ZrSn2Se4 [Pbam, orthorhombic]; r²SCAN+rVV10; mean Bader basin volume (Zr) 13.6 Å³; mean Bader basin volume (Sn) 27.3 Å³; mean Bader basin volume (Se) 32.7 Å³